Calculated properties

Li5AlSi2O8 in #5 by r2SCAN+rVV10 => mass density 2.54 g cm⁻³, E_hull (compound itself excluded from the hull) 19 meV atom⁻¹, cohesive energy (E_coh) 5.58 eV per atom
Ga2AlN3 in #36 by r2SCAN+rVV10 => cell volume per atom 11 Å³/atom
SiB3 in #74, Sb on the Si site (Sb_Si) by the study of a defect (r2SCAN, against HSE06's band edges) => E_form (mid-gap Fermi level, growth conditions favoring the defect) 0.37 eV
K2CuNbSe4 in Fddd, Zr on Nb's site by r2SCAN+rVV10, against HSE06's band edges => energy separation between the deepest defect level and the nearest band edge 0.63 eV, acceptor transition level relative to the valence band maximum 0.63 eV, classical barrier for nonradiative carrier capture 2.37 eV, acceptor-related emission peak energy 1.61 eV